Simulation summary

ωB97M-V//ωB97X-D3(BJ) predicts that gaseous SnCl2(OH2) (name: aquadichlorotin) has a tin 5p content of the orbital containing the added electron in the fragmented negative ion of 88 %, a chlorine 3p content of the orbital containing the added electron in the fragmented negative ion of 9 % and a r_rms of the excess-electron orbital (fragmented anion) of 2.0 Å.
ωB97M-V//ωB97X-D3(BJ) gives gaseous SnCl2(C2H4) (name: dichloro(ethylene)tin) a tin 5p content of the orbital containing the added electron in the fragmented negative ion of 88 %, a chlorine 3p content of the orbital containing the added electron in the fragmented negative ion of 10 % and a r_rms of the excess-electron orbital (fragmented anion) of 2.1 Å.